DFT results

Task: estimate the r²SCAN+U result for rhombohedral MgNiO3 (R-3).
Answer: max. phonon frequency 719 cm-1, highest LO phonon frequency at Γ 709 cm-1, average phonon frequency 441 cm-1, Debye temperature θ_D from the average phonon frequency 845 K, maximum phonon gap 27 cm-1 and vibrational zero-point energy 81.9 meV per atom

Q: What does r2SCAN give for hexagonal Zr2Ge (P-62m)?
A: The max. phonon frequency is 300 cm-1, the average phonon frequency is 169 cm-1, the Debye temperature θ_D from the average phonon frequency is 323 K, the maximum phonon gap is 22 cm-1, the vibrational zero-point energy is 31.4 meV per atom and the specific heat at constant volume at 298 K is 0.276 kJ/(kg K).

Q: What does r2SCAN give for Cs2H2P2O7 (C2/c)?
A: The max. phonon frequency is 2747 cm-1, the highest LO phonon frequency at Γ is 2712 cm-1, the average phonon frequency is 611 cm-1, the Debye temperature θ_D from the average phonon frequency is 1172 K, the maximum phonon gap is 1200 cm-1 and the vibrational zero-point energy is 113.7 meV per atom.

Q: What does r2SCAN give for tetragonal La2Hf2O5S2 (I4/mmm)?
A: The max. phonon frequency is 962 cm-1, the highest LO phonon frequency at Γ is 962 cm-1, the average phonon frequency is 282 cm-1, the Debye temperature θ_D from the average phonon frequency is 541 K, the maximum phonon gap is 85 cm-1 and the vibrational zero-point energy is 52.5 meV per atom.

Q: What does r2SCAN give for warwickite-type MgGaO(BO3)?
A: The max. phonon frequency is 1499 cm-1, the highest LO phonon frequency at Γ is 1499 cm-1, the average phonon frequency is 506 cm-1, the Debye temperature θ_D from the average phonon frequency is 971 K, the maximum phonon gap is 169 cm-1 and the vibrational zero-point energy is 94.1 meV per atom.

Task: estimate the r2SCAN result for Y(ClO4)3 (P63/m).
Answer: max. phonon frequency 1295 cm-1, highest LO phonon frequency at Γ 1295 cm-1, average phonon frequency 509 cm-1, Debye temperature θ_D from the average phonon frequency 977 K, maximum phonon gap 345 cm-1 and vibrational zero-point energy 94.7 meV per atom

Task: estimate the r²SCAN+rVV10 result for cubic SrCaAuBi (F-43m).
Answer: max. phonon frequency 189 cm-1, highest LO phonon frequency at Γ 157 cm-1, average phonon frequency 87 cm-1, Debye temperature θ_D from the average phonon frequency 167 K, maximum phonon gap 9 cm-1 and vibrational zero-point energy 16.2 meV per atom

Task: estimate the r2SCAN result for rhombohedral MgRhF6 (R-3).
Answer: max. phonon frequency 676 cm-1, highest LO phonon frequency at Γ 676 cm-1, average phonon frequency 310 cm-1, Debye temperature θ_D from the average phonon frequency 595 K, maximum phonon gap 39 cm-1 and vibrational zero-point energy 57.7 meV per atom

Task: estimate the r²SCAN+U result for CaY3Mn4O12 (Pm) (remark: may be too low, without LO-TO splitting).
Answer: max. phonon frequency 586 cm-1

Q: What does r2SCAN give for cubic Pr2O3?
A: The max. phonon frequency is 559 cm-1, the highest LO phonon frequency at Γ is 559 cm-1, the average phonon frequency is 277 cm-1, the Debye temperature θ_D from the average phonon frequency is 532 K, the maximum phonon gap is 40 cm-1 and the vibrational zero-point energy is 51.6 meV per atom.

Task: estimate the r2SCAN result for BaSrZn2F8 (I-4).
Answer: max. phonon frequency 502 cm-1, highest LO phonon frequency at Γ 502 cm-1, average phonon frequency 221 cm-1, Debye temperature θ_D from the average phonon frequency 425 K, maximum phonon gap 77 cm-1 and vibrational zero-point energy 41.2 meV per atom

Q: What does r2SCAN give for ZnP2N4 (R-3)?
A: The max. phonon frequency is 1226 cm-1, the highest LO phonon frequency at Γ is 1226 cm-1, the average phonon frequency is 576 cm-1, the Debye temperature θ_D from the average phonon frequency is 1106 K, the maximum phonon gap is 47 cm-1 and the vibrational zero-point energy is 107.2 meV per atom.